Compound	Functional	Remark	Result	experiment
Ta2O5(100) grown on SiO2(101) (P4_12_12)	r²SCAN+rVV10 with HSE06 band edges	-	barrier height for holes going from Ta2O5 to SiO2 0.33 eV; barrier height for electrons going from SiO2 to Ta2O5 -2.54 eV	the interface of SiO2 with Ta2O5: conduction band offset = 3.1 eV (in size, film)
bilayer with MoTeS on top of HfSeS	r²SCAN+rVV10 with HSE06 band edges	this method failed a lab check: barrier for holes	barrier height for holes going from HfSeS to MoTeS 0.096 eV	-
Mo2N(001) (anti-anatase type) with an Al(111) overlayer	r²SCAN+rVV10	this method failed its lab check	interface separation energy 2.81 J/m²; min(W_sep, 2γ_metal) 2.06 J/m²; Young's contact angle 0 °	-
CoSi2(111) (fluorite type) with a Re(0001) overlayer	r²SCAN+rVV10	this method failed its lab check	interface separation energy 4.23 J/m²; min(W_sep, 2γ_metal) 4.23 J/m²; Young's contact angle 71 °	-